Task: estimate the HSE06 result for HfTiRu2 (Fm-3m, no. 225) ((001) in-plane biaxial strain of +2.4%, no out-of-plane cell relaxation) (remark: doubtful).
Answer: mean Fermi velocity 4.920 10⁵ m/s

Task: estimate the PBEsol+SOC result for Zr2MgAl (Cmmm, no. 65) (remark: doubtful).
Answer: mean Fermi velocity 3.119 10⁵ m/s

Task: estimate the BLYP result for Sr2Ag (I4/mmm, no. 139).
Answer: mean Fermi velocity 4.264 10⁵ m/s

Task: estimate the PBEsol result for Nb2CuSn (P4/mmm, no. 123) (remark: doubtful).
Answer: mean Fermi velocity 5.098 10⁵ m/s

Task: estimate the TPSS result for hexagonal close-packed palladium (remark: doubtful).
Answer: mean Fermi velocity 2.305 10⁵ m/s

Q: What does TM give for InZn (Fd-3m, no. 227) (remark: doubtful)?
A: The mean Fermi velocity is 13.39 10⁵ m/s.

Task: estimate the r2SCAN result for MgPt2In (P4/mmm) (remark: doubtful).
Answer: mean Fermi velocity 9.505 10⁵ m/s

Task: estimate the HSE06 result for Ta2NbIn (P4/mmm, no. 123) (remark: doubtful).
Answer: mean Fermi velocity 4.195 10⁵ m/s

Task: estimate the HSE06 result for Ir3Rh (Pm-3m, no. 221) (remark: doubtful).
Answer: mean Fermi velocity 6.311 10⁵ m/s

Task: estimate the HSE06 result for ZrInAl2 (P4/mmm, no. 123) (remark: doubtful).
Answer: mean Fermi velocity 6.702 10⁵ m/s

Task: estimate the SCAN result for MgCuAl (I4mm) (on the lattice of MgZnAl) (remark: doubtful).
Answer: mean Fermi velocity 10.29 10⁵ m/s

Task: estimate the PBEsol result for LaEr2Ga (P4/mmm, no. 123).
Answer: mean Fermi velocity 0.832 10⁵ m/s, spin polarisation near the Fermi level -74.63 % and largest spin moment on one atom 2.488 μB

Q: What does rSCAN give for L12 Ni3Ge (Pm-3m, no. 221) ((111) in-plane biaxial strain of -3%)?
A: The mean Fermi velocity is 1.635 10⁵ m/s.

Q: What does r2SCAN give for ScZrRuAu (P4mm) (remark: doubtful)?
A: The mean Fermi velocity is 4.201 10⁵ m/s.

Q: What does WC give for Sc2RuNi (P4/mmm, no. 123) (remark: doubtful)?
A: The mean Fermi velocity is 3.848 10⁵ m/s.

Task: estimate the r²SCAN+rVV10 result for ZnYGaSn (Pmmm, no. 47) (remark: doubtful).
Answer: mean Fermi velocity 6.875 10⁵ m/s

Q: What does optB88-vdW give for Rh (P63/mmc) (-2% biaxial strain in the (0001) plane) (remark: doubtful)?
A: The mean Fermi velocity is 4.489 10⁵ m/s.

Task: estimate the rev-vdW-DF2 result for In2PtAg (P4/mmm, no. 123) (remark: doubtful).
Answer: mean Fermi velocity 10.24 10⁵ m/s

Q: What does vdW-DF3-opt2 give for Hf2PdGa (Fm-3m, no. 225) (remark: doubtful)?
A: The mean Fermi velocity is 2.174 10⁵ m/s.

Q: What does PBEsol give for omega-titanium (+2.4% axial strain along [1-100] at fixed cross-section)?
A: The mean Fermi velocity is 2.129 10⁵ m/s, the energy relative to the unstrained cell is 5.818 meV/atom and the uniaxial stress, positive in tension is 4.657 GPa.

Q: What does PBEsol give for Pd2AgZn (P4/mmm, no. 123) (keeping the Au2AgZn lattice) (remark: doubtful)?
A: The mean Fermi velocity is 9.329 10⁵ m/s.

Task: estimate the HSE06 result for RhPtZnGa (Pmmm, no. 47) (remark: doubtful).
Answer: mean Fermi velocity 8.226 10⁵ m/s

Task: estimate the HSE06 result for TaNb3 (P2/m, no. 10) (keeping the TaMo3 lattice) (remark: doubtful).
Answer: mean Fermi velocity 5.048 10⁵ m/s

Q: What does LDA give for PtSb2 (Fm-3m) (remark: doubtful)?
A: The mean Fermi velocity is 7.229 10⁵ m/s.